Calculated properties

The band of the Si-O stretch of OH bonded to Si (mixed with the symmetric N-C stretch of CH3 bonded to N; the higher in wavenumber of 2 such; one mode per cell) at the reacting site before the step O-Mo(NMe2)3* → O-MoH(NMe2)2* + MeN=CH2 (earlier: Mo(NMe2)4 binds at O-H and loses NMe2 as HNMe2) on α-cristobalite SiO2(101) slab bearing 4.9 single silanols (≡Si-OH) per square nanometer of surface (in-plane cell area of 1.6 nm²) was studied in rev-vdW-DF2, where its mean length of the bonds involved in the stretch equals 1.629 Å.